DFT results

At the DFT-r2SCAN level, Ca2Ir2GaGe3 [Cm] shows a nearest-neighbour bond length d(Ir–Ge) of 2.52 angstrom, a nearest-neighbour bond length d(Ir–Ga) of 2.56 angstrom and a nearest-neighbour bond length d(Ca–Ir) of 2.95 angstrom. At the r2SCAN+rVV10 level, monoclinic C₁₂H₁₈N₂O₄ [P2₁] shows a nearest-neighbour bond length d(C–H) of 1.08 angstrom, a nearest-neighbour bond length d(C–O) of 1.21 angstrom, a nearest-neighbour bond length d(C–N) of 1.39 angstrom and a NN N–N separation of 1.40 angstrom. According to DFT-r2SCAN, Fe2P3S [Pm] has a NN P–P separation of 2.20 angstrom, a nearest-neighbour bond length d(Fe–P) of 2.22 angstrom and a nearest-neighbour bond length d(Fe–S) of 2.23 angstrom. According to DFT-r2SCAN, orthorhombic Ni₄Sc₂Zn₃ [Cmce] has a nearest-neighbour bond length d(Ni–Zn) of 2.36 angstrom and a nearest-neighbour bond length d(Sc–Ni) of 2.66 angstrom. According to DFT-r2SCAN, Zr2VIr3 [P63/mmc] has a nearest-neighbour bond length d(V–Ir) of 2.54 angstrom and a nearest-neighbour bond length d(Zr–Ir) of 2.90 angstrom. At the DFT-r2SCAN level, orthorhombic AlHf₂Zn₂ [Cmmm] shows a NN Zn–Zn separation of 2.50 angstrom, a nearest-neighbour bond length d(Zn–Al) of 2.63 angstrom and a nearest-neighbour bond length d(Hf–Zn) of 2.84 angstrom. According to r2SCAN+U, triclinic manganese titanate [P-1] has a nearest-neighbour bond length d(Ti–O) of 1.84 angstrom and a nearest-neighbour bond length d(Mn–O) of 2.07 angstrom. At the r2SCAN+rVV10 level, C20H24Cl6Sn2 [P-1] shows a nearest-neighbour bond length d(C–H) of 1.08 angstrom, a NN C–C separation of 1.39 angstrom, a nearest-neighbour bond length d(Sn–C) of 2.14 angstrom and a nearest-neighbour bond length d(Sn–Cl) of 2.33 angstrom. According to DFT-r2SCAN, monoclinic AcIrO₆Ra₂ [C2/m] has a nearest-neighbour bond length d(Ir–O) of 1.97 angstrom, a nearest-neighbour bond length d(Ac–O) of 2.42 angstrom and a nearest-neighbour bond length d(Ra–O) of 3.01 angstrom. At the DFT-r2SCAN level, tetragonal Al₅Ga₈Zn [I-4] shows a nearest-neighbour bond length d(Ga–Al) of 2.59 angstrom, a NN Ga–Ga separation of 2.63 angstrom and a nearest-neighbour bond length d(Zn–Ga) of 2.64 angstrom. At the r2SCAN+rVV10 level, triclinic C₆H₁₆N₂S₄W [P-1] shows a nearest-neighbour bond length d(N–H) of 1.03 angstrom, a nearest-neighbour bond length d(H–C) of 1.09 angstrom and a nearest-neighbour bond length d(W–S) of 2.19 angstrom. At the r2SCAN+rVV10 level, C14H13CuN3OS [P-1] shows a nearest-neighbour bond length d(N–Cu) of 1.91 angstrom. According to DFT-r2SCAN, tetragonal Au₅Ga₃Sr₂ [P-4m2] has a nearest-neighbour bond length d(Au–Ga) of 2.49 angstrom, a NN Ga–Ga separation of 2.61 angstrom, a NN Au–Au separation of 2.81 angstrom and a nearest-neighbour bond length d(Sr–Au) of 3.25 angstrom. At the DFT-r2SCAN level, Ag4PuF10 [I4/m] shows a nearest-neighbour bond length d(Pu–F) of 2.25 angstrom and a nearest-neighbour bond length d(Ag–F) of 2.31 angstrom. At the DFT-r2SCAN level, orthorhombic AgY [Cmcm] shows a NN Ag–Ag separation of 2.97 angstrom and a nearest-neighbour bond length d(Y–Ag) of 3.07 angstrom. According to r2SCAN+U+rVV10, monoclinic CuMn₅O₁₂ [C2/m] has a nearest-neighbour bond length d(Cu–O) of 1.86 angstrom and a nearest-neighbour bond length d(Mn–O) of 1.89 angstrom.